{"formula": "Ba4Rh2In3", "sg": "C2/m, no. 12", "xc": "r2SCAN meta-GGA", "average volume of barium atoms by Bader partitioning [Å³]": 35.4, "average volume of rhodium atoms by Bader partitioning [Å³]": 27.9, "average volume of indium atoms by Bader partitioning [Å³]": 34.2}
{"formula": "NbFe4Ru", "sg": "F-43m", "xc": "r2SCAN meta-GGA", "average volume of niobium atoms by Bader partitioning [Å³]": 13.8, "average volume of iron atoms by Bader partitioning [Å³]": 11.8, "average volume of ruthenium atoms by Bader partitioning [Å³]": 17.8}
{"formula": "C14 CeOs2", "sg": "P63/mmc, no. 194", "xc": "r2SCAN meta-GGA", "average volume of cerium atoms by Bader partitioning [Å³]": 17.5, "average volume of osmium atoms by Bader partitioning [Å³]": 18.6}
{"formula": "MgPdAg", "sg": "P63/mmc", "xc": "r2SCAN meta-GGA", "average volume of magnesium atoms by Bader partitioning [Å³]": 5.7, "average volume of palladium atoms by Bader partitioning [Å³]": 23.8, "average volume of silver atoms by Bader partitioning [Å³]": 19.9}
{"formula": "Sc5HfN5", "sg": "C2/m, no. 12", "xc": "r2SCAN meta-GGA", "average volume of scandium atoms by Bader partitioning [Å³]": 10.3, "average volume of hafnium atoms by Bader partitioning [Å³]": 10.9, "average volume of nitrogen atoms by Bader partitioning [Å³]": 14.0}
{"formula": "Ti2InB2", "sg": "Cmmm", "xc": "r2SCAN meta-GGA", "average volume of titanium atoms by Bader partitioning [Å³]": 9.9, "average volume of indium atoms by Bader partitioning [Å³]": 22.6, "average volume of boron atoms by Bader partitioning [Å³]": 10.3}
{"formula": "La2Pd4CuSi3", "sg": "P-4m2, no. 115", "xc": "r2SCAN meta-GGA", "average volume of lanthanum atoms by Bader partitioning [Å³]": 20.8, "average volume of palladium atoms by Bader partitioning [Å³]": 20.2, "average volume of copper atoms by Bader partitioning [Å³]": 13.7, "average volume of silicon atoms by Bader partitioning [Å³]": 15.8}
{"formula": "TiRhCuZn", "sg": "F-43m, no. 216", "xc": "r2SCAN meta-GGA", "average volume of titanium atoms by Bader partitioning [Å³]": 9.6, "average volume of rhodium atoms by Bader partitioning [Å³]": 19.2, "average volume of copper atoms by Bader partitioning [Å³]": 13.7, "average volume of zinc atoms by Bader partitioning [Å³]": 12.2}